According to rev-vdW-DF2, the reaction cyclo[CCHCHCHCHCH]* → cyclo[CCCHCHCHCH]* + H* on Si-terminated Mo3Si(110) (remark: not checked against measurements) has a reaction energy (each species adsorbed separately) of 0.37 eV.
At the ωB97M-V/C-PCM//B3LYP-D4 level, V-O bond breaking by HF(aq) plus H$_{3}$O⁺(aq) in V$_{2}$O$_{5}$ modeled as a VO(OH)$_{2}$-OVO(OH)$_{2}$ cluster (3 extra explicit H2O, [preassociated etchant] = 1 M, via initial coordination of the entering group to the metal) (remark: this method missed its lab check; the metal has fewer neighbors than in many solids, so may react far more easily than its film; the metal may hold too few waters; ωB97M-V's barriers on metals are below measured ones; forms with a further bridge, which can be much lower, were left out) shows a Gibbs energy barrier at 25 °C (largest rise from the reactants or any minimum reached first) of 56.9 kJ/mol and a log10 of the Eyring rate per bond in s⁻¹ (25 °C, 1 mol/L of preassociated etchant) of 2.8.
According to ωB97M-V//ωB97X-D3(BJ), the polar dissociation of an isolated IrOF$_{4}$ molecule to IrOF$_{3}$⁺ and F⁻ by electron impact (remark: not checked against measurements) has a thermochemical threshold energy at 0 K of 10.63 eV.
According to RPBE//r2SCAN+rVV10, the reaction B2H6(g) → BH3* + BH3(g) (dissociative adsorption; one BH3 stays on the C atom) at the two atoms of one dimer (bare Si and bare C) on otherwise H-terminated Si(001)-(2×1) (surface cell area 2.36 nm²) (remark: not checked against measurements; other bonds change too) has a reaction energy (from the separated reactants to the separated products) of -0.18 eV.
According to DFT-PBEsol, Ge$_{As}$ in cubic indium arsenide (space group F$\bar{4}$3m) (q = -1) has a distance from Ge to In (the 4 nearest In) of 2.59 Å.
According to HISS, a peroxide-type STH defect (q = +2) in a-InGaZnO (In/Ga/Zn = 1/1/2) (on atoms within a few Å of an O site at the top of the valence band, originally bonded to Zn at 1.93 Å, In at 2.13 Å, Zn at 2.15 Å, In at 2.45 Å, Fermi level at the conduction band minimum, against the perfect film) (remark: a learned potential made the glass; not checked against measurements, and a related check on crystals missed; one site in one model; includes a lasting rearrangement of the glass) has a formation energy (charge +2) of 4.96 eV.
At the RPBE//r2SCAN+rVV10 level, hexafluoroacetylacetone (enol) adsorbed on clean W(110) surface (1.13 nm² surface unit cell) (remark: not checked against measurements) shows a molecular adsorption energy (negative if bound) of -1.11 eV.
At the r2SCAN on HSE06 geometries level, B on Si's site next to a vacancy of N in beta-Si3N4 (space group P63/m) (charge -1, spin 1/2, on the N site with 3 Si at a mean 1.73 Å, about Cs symmetry, nucleus: N with 3 Si at 1.70 to 1.83 Å, 1.83 Å from the atom with the most spin) (remark: this charge is never the stable one; in a test radical the isotropic part was over 25% off the all-electron value) shows an isotropic ¹⁴N hyperfine coupling a of 60.1 MHz and an axial ¹⁴N hyperfine coupling b (A∥ = a + 2b) of 3.32 MHz.
According to scalar-relativistic r2SCAN, the Fe + Co system (two neutral atoms in free space) (zero of energy at infinitely separated atoms, lowest electronic state obtained) (remark: not checked against measurements) has an interaction energy (0.25 Å apart) of 7588.6 eV, an interaction energy (0.3 Å apart) of 4891.3 eV, an interaction energy (0.35 Å apart) of 3326.1 eV, an interaction energy (0.4 Å apart) of 2358.0 eV, an interaction energy (0.45 Å apart) of 1627.7 eV and an interaction energy (0.5 Å apart) of 1130.3 eV.
According to DFT-r2SCAN, P on O's site in InGaZnO4 (space group P2/m) (with its cations ordered, on the O site with 2 Ga + 2 Zn neighbours at a mean 2.03 Å, net spin 1 μB at charge 0 and 0 μB at charge -1, in a metastable form at charge -1) (remark: one charge is never the lowest (negative U); such values missed their lab check) has an emission width at 0 K (hole capture at charge -1) of 0.38 eV.
According to harmonic transition-state theory on optB88-vdW//rev-vdW-DF2, the reaction N2O* → N2* + O* on Cu(111) (remark: the same calculation in rev-vdW-DF2 missed its lab check on barriers; the saddle is mainly another motion than the bond's breaking) has a log10 of the forward rate constant in s⁻¹ (200 °C) of 8.5, a log10 of the forward rate constant in s⁻¹ (300 °C) of 8.9, a log10 of the forward rate constant in s⁻¹ (400 °C) of 9.2, a log10 of the backward rate constant in s⁻¹ (300 °C, per site at unit coverages) of -10.1 and a log10 of the reaction probability per collision from the gas (300 °C) of -3.6.
At the DFT-r2SCAN level, 1/2[1$\bar{1}$0](110) slip in ZnTe (zinc telluride) (space group F$\bar{4}$3m) shows a slip vector length of 4.324 Å.
At the r2SCAN + defect scattering theory level, Mn$_{Ni}$ in NiSi (nickel monosilicide) (space group Pnma) (remark: not checked against measurements; the functionals differ widely) shows a residual resistivity in the dilute limit (averaged over directions) of 12.5 μΩ cm per at.%, a residual resistivity in the dilute limit (along a) of 11.0 μΩ cm per at.%, a residual resistivity in the dilute limit (along b) of 10.9 μΩ cm per at.% and a residual resistivity in the dilute limit (along c) of 15.7 μΩ cm per at.%.
At the LAK on r2SCAN geometries level, an O atom (bonded to 1 Ga and 2 Zn; 3.07 Å from the defect) at an O vacancy holding two H (charge +2; as one H on metal and a hydroxyl; the missing O was bonded to 1 Ga and 3 Zn; nearest metals Ga at 1.8 Å, Zn at 2.1 Å, Zn at 2.3 Å, Zn at 2.8 Å and Zn at 3.3 Å) in amorphous indium gallium zinc oxide with an atomic ratio of In:Ga:Zn = 1:3:6 (remark: such values missed their lab check; a learned potential made the glass; the structure isn't a minimum in HSE06) shows a quadrupole coupling C_Q of ¹⁷O of 3.77 MHz.
According to B2GP-PLYP-D3(BJ)//ωB97X-D3(BJ), the gas-phase dissociative electron attachment e⁻ + AsH2(NCO) → AsH2 + NCO⁻ (remark: not checked against measurements) has a thermochemical threshold energy at 0 K of -0.33 eV.
According to rev-vdW-DF2 on r2SCAN+rVV10 geometries, the reaction Si-OH + H2O → Si-OH + H2O of one molecule with one Si-OH bond in amorphous SiO2 with one OH group to six Si (modelled as Si36O75H6) (at one 1.62 Å bond picked as typical, with the attacked Si bonded to 4 O, and the leaving O to 1 H and 1 Si at an angle of 118° to the bond) (remark: barely checked against measurements; the glass is a bond-switching model; probably about 0.2 eV too low, to judge by coupled cluster on molecules; the highest of 2 saddles) has a transition-state energy (relative to the free gas and the empty glass) of 0.96 eV and an activation barrier (from the molecule's lowest state beside the bond) of 1.40 eV.
At the harmonic transition-state theory on rev-vdW-DF2 level, the reaction Ir(C2H4)* → Ir* + C2H4* on Ir(111) precovered with 3.9 I per nm² (1.03 nm² cell) (remark: this method missed its lab check on clean surfaces' barriers; DFT didn't follow the whole path) shows a log10 of the forward rate constant in s⁻¹ (200 °C) of -0.6, a log10 of the forward rate constant in s⁻¹ (300 °C) of 1.7, a log10 of the forward rate constant in s⁻¹ (400 °C) of 3.2 and a log10 of the backward rate constant in s⁻¹ (300 °C, per site at unit coverages) of 6.7.
According to DFT-PBEsol, wurtzite-type Al$_{0.75}$Sc$_{0.25}$N with gallium substituted on 16.7% of the cation sites (single-domain (0001) epitaxial film, -2% biaxial strain, alloy modeled by one Al$_{28}$Sc$_{12}$Ga$_{8}$N$_{48}$ SQS) (remark: not checked against measurements) has an elastic constant C11 of 326 GPa, an elastic constant C12 of 160 GPa, an elastic constant C13 of 130 GPa, an elastic constant C33 of 290 GPa and an elastic constant C44 of 80 GPa.
According to r2SCAN+rVV10, WCl$_{6}$ on the bare ruthenium (0001) surface (coverage 0.99 × 10¹⁴ cm⁻², molecular state) (remark: at best metastable, as a reacted form is lower in r2SCAN+rVV10) has a deformation energy of the surface of 0.12 eV, a deformation energy of the adsorbate of 1.98 eV, an interaction energy of the deformed adsorbate and surface of -6.09 eV and a nonlocal dispersion term of the adsorption energy of -0.97 eV.
At the CCSD(T)//ωB97X-D3(BJ) level, the gas-phase ion-pair formation e⁻ + SiHMeCl → SiMeCl⁺ + H⁻ + e⁻ (remark: not checked against measurements) shows a thermochemical threshold energy at 0 K of 10.32 eV.
At the PBE0-D3(BJ) level, the gas-phase reaction TaF4(NEtMe) → TaF4(NHMe) + C2H4 shows a magnitude of the transition state's imaginary frequency of 1388 cm-1, a C-H distance in the transition state (breaking bond) of 1.257 Å, a N-C distance in the transition state (breaking bond) of 2.346 Å and a N-H distance in the transition state (forming bond) of 1.618 Å.
According to ωB97M-V//ωB97X-D3(BJ), gaseous PtBr (name: platinum monobromide) (remark: not checked against measurements; unsure, as CCSD(T) disagrees; includes a large, rough spin-orbit shift) has a vertical electron affinity of 2.04 eV, an adiabatic electron affinity of 2.04 eV and an anion vertical detachment energy of 2.04 eV.
At the DFT-r2SCAN level, one H substituting for O in amorphous In-Ga-Zn oxide (In:Ga:Zn = 1:3:2) (E$_{F}$ = E$_{CBM}$, μ referenced to ½O$_{2}$ and ½H$_{2}$) (remark: a learned potential made the glass; not checked against measurements; some of its traps are shallow in r2SCAN, and may ionise in a larger cell) shows a standard deviation over sites of the formation energy (charge -1) of 0.47 eV.
At the LAK ΔSCF on r2SCAN geometries level, an O atom (neighbours In at 2.08 Å (which has 5 O), In at 2.11 Å (4 O), In at 2.15 Å (5 O); 2.4 Å from the defect) at an O vacancy (charge 0; the missing O was bonded to 4 In; nearest metals In at 1.7 Å, In at 2.1 Å, In at 2.2 Å, In at 2.4 Å and Ga at 3.4 Å) in amorphous indium gallium zinc oxide with an atomic ratio of In:Ga:Zn = 3:1:2 (remark: not checked against measurements; a learned potential made the glass; includes a lasting rearrangement of the glass) shows a core-level O 1s binding-energy shift (relative to its element's mean in the defect-free film) of -0.56 eV.